First-principles data

r²SCAN+rVV10 run on Ce3Au3Bi4 [I-43d] finished: E above hull = 0.0 meV per atom, crystal binding energy relative to isolated atoms = 4.30 eV/atom, theoretical density = 11.35 g/cm^3
r²SCAN run on Rh2AgB [R3m] finished: absorption cross section per unit volume of a small sphere in water from 400 to 700 nm = 22 μm²/μm³, absorption cross section per unit volume of a small sphere in water from 700 to 1350 nm = 5.2 μm²/μm³
r²SCAN+rVV10 run on C18H13N3O [P-1] finished: E above hull = 216 meV per atom, crystal binding energy relative to isolated atoms = 5.35 eV/atom, theoretical density = 1.45 g/cm^3
r²SCAN shifted to the HSE06 gap run on NaNdTiO4 [P4/nmm] finished: refractive index in the long-wavelength limit = 2.00, electronic dielectric constant = 3.99, RI at 589 nm = 2.04, double refraction at long wavelengths = 0.063, refractive-index anisotropy at 589 nm = 0.062, V_d = 33
r²SCAN run on ordered BaTa0.5Nb0.5O3 [Fm-3m] finished: absorption cross section per unit volume of a small sphere in water from 400 to 700 nm = 14 μm²/μm³, absorption cross section per unit volume of a small sphere in water from 700 to 1350 nm = 46 μm²/μm³
r²SCAN run on Ti3NiRh2GaAl2 [Amm2] finished: D(E_F) = 0.21 per eV per atom
r²SCAN run on Ti3Pt4Sb4 [I-42m] finished: Sb 5p orbital occupancy per atom = 3.6, normalized first moment of the occupied Sb 5p projected density of states about the VBM = -3.34 eV
r²SCAN run on Zr2CuSb [P21/m] finished: cell volume per atom = 20 Å³ per atom
r²SCAN run on RhPdPt2 [R-3m] finished: L* value = 89, color coordinate a* = 0.00, colour coordinate b* = 3, colour coordinate C* (CIELAB) = 3
r²SCAN run on SrIrO4 [Pbcm] finished: elastic shear modulus = 64.8 GPa, Young's modulus = 167 GPa, Poisson ratio = 0.29, theoretical density = 7.58 g/cm^3, bulk modulus (K) = 129 GPa, universal elastic anisotropy index = 1.1
r²SCAN run on Hf2Pd [Fd-3m] finished: average atomic basin volume of hafnium from Bader analysis = 17.4 Å³, average atomic basin volume of palladium from Bader analysis = 25.0 Å³
r²SCAN run on Sc4O [Cmce] finished: 44 component of the elastic stiffness tensor in Voigt notation = 49.2 GPa, 55 component of the elastic stiffness tensor in Voigt notation = 49.5 GPa, 66 component of the elastic stiffness tensor in Voigt notation = 21.0 GPa